When the saddle point for Cl migration into the Ru(0001) surface (1.7 Cl/nm², most stable surface site ↔ most stable subsurface site at 2.15–4.3 Å depth) is calculated with rev-vdW-DF2 (remark: the saddle leads to a state with a displaced host atom), the Δz of Cl from the topmost clean-surface atoms (positive outward) is -3.08 Å, the d_min(Cl–Ru) is 2.10 Å and the Bader net atomic charge Q(Cl) is -0.46 e.
When the activated complex for chlorine diffusion into the (0001) face of Ti5Si3 terminated by silicon and titanium (2.1 Cl/nm², most stable subsurface site at depth ≤ 2.15 Å ↔ most stable site at depth 2.15–4.3 Å) is calculated with rev-vdW-DF2, the Δz of Cl from the topmost clean-surface atoms (positive outward) is -2.54 Å, the d_min(Cl–Ti) is 2.21 Å and the Bader net atomic charge Q(Cl) is -0.95 e.
We ran rev-vdW-DF2 on the transition state for diffusion of Cl into the Al-terminated Al3Ti(110) surface (1.4 Cl atoms/nm², between its most stable site on the surface and that 2.15 to 5 Å deep) (remark: the saddle leads to a state with a displaced host atom) and found that its Δz of Cl from the topmost clean-surface atoms (positive outward) is -5.05 Å, its d_min(Cl–Al) is 2.13 Å, its d_min(Cl–Ti) is 2.29 Å and its Bader net atomic charge Q(Cl) is -1.40 e.
When atomic Cl on the Mo/Si-terminated tetragonal MoSi2(110) surface (Cl at 1.9 at./nm², strongest binding site) is calculated with rev-vdW-DF2, the Δz of Cl from the topmost clean-surface atoms (positive outward) is 2.41 Å, the d_min(Cl–Mo) is 2.39 Å and the Bader net atomic charge Q(Cl) is -0.56 e.